Computed values

BaS (P6_3/mmc), B4-type starting model by HSE06 → calculated band gap 3.39 eV [lab value: BaS (NaCl type, Fm-3m): band gap 3.81 eV (single crystal, 2 K, indirect, X conduction band to Gamma valence band)]
ordered Ge0.5Si0.5O2 (Cmmm) by PBEsol (remark: without LO-TO splitting) → highest zone-center phonon 871 cm-1
BaSrNCl (R3m) by PBEsol → volume 24.7 Å³/atom
NiSe (P4_2/mmc), -1.5% [001] uniaxial strain by r2SCAN (remark: without LO-TO splitting) → highest zone-center phonon 314 cm-1
MoWSe2Te2 (P3m1), P = 1.5 GPa by optB88-vdW → hole mass (harmonic mean over directions) 0.886 m_e
TiNb3Co4 (P4/mmm), +1% biaxial strain in the (001) plane by PBE → lattice constant a 6.180 Å, lattice constant c 3.010 Å, density 8.122 g/cm³, mean distance to the nearest neighbour 2.624 Å, shortest distance from Nb to its first shell of neighbours 2.654 Å, longest distance from Nb to its first shell of neighbours 3.090 Å
GeS, 2D form, +0.5% in-plane biaxial strain by HSE06@PBE → calculated band gap 2.50 eV
FeCo2 (R3m), -3% biaxial strain in the (10-10) plane by SevenNet-l3i5 (machine-learned potential) (remark: doubtful) → energy relative to the unstrained cell -73.18 meV/atom, mean in-plane stress, positive in tension -6.379 GPa